DFT results

Crystal & Symmetry & System & Theory & Remark & Lattice relaxation energy in charge state 0, starting from the relaxed structure of charge state -1 [eV] & Huang-Rhys parameter for charge state 0, from the relaxed geometry of charge state -1 & Effective phonon energy ħΩ in charge state 0, along the 0/-1 configuration coordinate [meV] & Lattice relaxation energy in charge state -1, starting from the relaxed structure of charge state 0 [eV] & Huang-Rhys parameter for charge state -1, from the relaxed geometry of charge state 0 & Effective phonon energy ħΩ in charge state -1, along the 0/-1 configuration coordinate [meV] \\
\hline
monoclinic HfO2 & P21/c & Zr on Hf's site next to a vacancy of O, on the O site with 4 Hf neighbours at a mean 2.20 Å, net spin 0 μB at charge 0 and 1 μB at charge -1 & DD-r2SCAN & such values missed their lab check & 0.86 & 20 & 34 & 0.79 & 18 & 33 \\